DFT-LDA run on H₃GaNF₃ (C2), Al on the Ga site, 1 of 6 replaced (remark: doubtful: it includes the strain energy of another functional's geometry) finished: energy of substitution = -3.64 eV
HSE06 hybrid DFT run on Sn₂Te₃ (R3̄m), neutral Te monovacancy (3-fold site), simulation box of 35 atoms finished: N(E) within ~0.4 eV of EF = 0.408 states/eV per atom
r2SCAN meta-GGA run on BaNiCu2 (R-3m), (11-20) surface, 4.2 Å film finished: WF = 3.37 eV
HSE06 hybrid DFT run on Si6C (R3m), S substituting for C (site 1 of 2), 1 in 8 (remark: doubtful: it includes the strain energy of another functional's geometry) finished: energy of substitution = -2.59 eV
optB88-vdW run on RuNb₂ (I4/mmm), (001) surface plane, slab thickness = 14.4 Å finished: WF = 4.22 eV
HSEsol run on Al₂Pt₈Rh (C2/m), (001) surface plane, slab thickness = 5.9 Å finished: N(E) within ~0.2 eV of EF = 0.552 states/eV per atom
GGA-PBEsol run on La₂CaAs₂ (P4/mbm), (100) surface plane, slab thickness = 8.0 Å finished: WF = 3.12 eV
GGA-PBEsol run on Sn₄Al₂Sr₃ (C2/m), (010) surface plane, slab thickness = 6.8 Å finished: surface energy = 0.73 J/m2
HSE06 hybrid DFT run on AuAcAsH (P3m1), Ni on the Au site, 1 of 8 replaced (remark: doubtful: it includes the strain energy of another functional's geometry) finished: energy of substitution = -0.40 eV
vdW-DF-cx run on Cu₃SrSi₂ (P6₃/mmc), (101̄0) surface plane, slab thickness = 10.4 Å (remark: doubtful: it includes the strain energy of another functional's geometry) finished: surface energy = 1.69 J/m2
DFT-LDA run on ZrScN₂ (R3̄m), (101̄0) surface plane, slab thickness = 9.2 Å finished: N(E) within ~0.2 eV of EF = 0.415 states/eV per atom
HSE06 hybrid DFT run on Ni₂Ir₇Y₃ (C2/m), neutral Ir monovacancy (7-fold site), simulation box of 36 atoms finished: N(E) within ~0.4 eV of EF = 0.565 states/eV per atom